Calculated properties

Sc5Se2 [C2/c], (010) surface by r²SCAN → work function 3.44 eV
Sc2Ni3Ir [R-3m], (21-31) surface, no spin by r²SCAN → work function 3.62 eV
LaMo6Se8 [R-3], (11-20) surface by r²SCAN → work function 5.12 eV
Li2CaPt3 [P6/mmm], (11-21) surface by r²SCAN → work function 3.71 eV
CeSiO [Cmcm], (021) surface by r²SCAN → work function 4.14 eV
LiNb2O5 [Cmmm], (110) surface by r²SCAN → work function 2.76 eV
W3Cr(211) slab [Fm-3m] by r²SCAN → work function 4.29 eV
NiCu8(110) slab [I4/mmm], treated as non-magnetic by r²SCAN → work function 4.58 eV
CaGa5 [P6/mmm], (21-32) surface by r²SCAN+rVV10 → work function 4.01 eV
D019 Fe3Ga [P63/mmc], (11-20) surface by r²SCAN → work function 4.17 eV
Ti2VC3 [Immm], (010) surface by r²SCAN → work function 4.11 eV
Nb3O [R-3c], (10-10) surface by r²SCAN → work function 3.55 eV
Y4In2O(011) slab [P21/m] by r²SCAN → work function 3.54 eV
Rh2Ga5(20-1) slab [C2/c] by r²SCAN → work function 4.45 eV
Hf4GaP(112) slab [P4/mcc] by r²SCAN+rVV10 → work function 3.71 eV
SbAs2Se6 [C2/c], (20-1) surface by r²SCAN → work function 5.21 eV
Sc2SbS(013) slab [Pnma] by r²SCAN → work function 3.82 eV
CaPt2AlSi(103) slab [P4/nmm] by r²SCAN → work function 3.88 eV
SrAcAl(10-13) slab [P63/mmc] by r²SCAN → work function 2.75 eV
Zr2Co3Ge4(101) slab [Cmce], treated as non-magnetic by r²SCAN → work function 4.35 eV
La3CuSi2(101) slab [Pnma] by r²SCAN+rVV10 → work function 2.63 eV
L12 VRh3(111) slab by r²SCAN → work function 5.05 eV
NiAs-type ScTe(10-12) slab by r²SCAN+rVV10 → work function 3.22 eV
Fe13Ge2(100) slab [P-1] by r²SCAN → work function 4.33 eV